Calculated properties

formula, space group, system, method, formation energy [eV/atom]
thortveitite (Sc2Si2O7), C2/m, no spin, r²SCAN, -3.4
barium pentatitanate (BaTi5O11), "P2_1/c, monoclinic", -, r2SCAN+U, -3.4
C2 Hf2 Ti1, "C2/m, monoclinic", -, r²SCAN, -0.9
La2GdO3, Immm, -, r²SCAN, -3.0